Calculated properties

MoO2F2 + SiH2Cl2 → MoO2(SiHCl2)F + HF (silylation, gas phase) | r2SCAN-D4//ωB97X-D3(BJ) (remark: not checked against measurements) | activation enthalpy ΔH‡ at 298 K for the singlet pathway from isolated reactants: 160.6 kJ mol⁻¹
insertion channel of the gas-phase SiH2 + Al(CH3)2Cl reaction leading to Al(SiH2Cl)(CH3)2 | ωB97X-D3(BJ) | entropy change of the reaction at 298 K and 1 bar: -138.9 J/(mol K) | zero-point energy difference (products minus reactants): 14.6 kJ mol⁻¹
diamond cubic Si (Fd-3m), substitutional germanium atom paired with a substitutional nitrogen atom, charge 0, spin 1/2, about C3v symmetry, nucleus: Si with 4 Si at 2.35 to 2.36 Å, 5.86 Å from the atom with the most spin, mean of 3 alike | r2SCAN on HSE06 geometries (remark: sensitive to the k-mesh; the isotropic part lacks core polarization) | isotropic part of the ²⁹Si hyperfine tensor: -20.3 MHz | ²⁹Si anisotropic hyperfine parameter b (with A∥ = a + 2b): -2.15 MHz
amorphous oxide with a metal composition of In:Ga:Zn = 3:1:1, O atom (neighbours Ga at 1.82 Å (which has 5 O), In at 2.04 Å (5 O), In at 2.12 Å (6 O); 2.85 Å from the defect) at interstitial H (charge -1; as H on metal; nearest metals In at 2.0 Å, In at 2.0 Å, In at 2.8 Å, In at 2.9 Å and In at 3.0 Å) | HSE06 ΔSCF on r2SCAN geometries (remark: not checked against measurements; a learned potential made the glass; usually not the lowest form at this charge; includes a lasting rearrangement of the glass; without the cell's charged background, about 0.2 eV higher per unit of positive charge) | O 1s core-level shift (CLS) from the mean O binding energy in the pristine film: -0.18 eV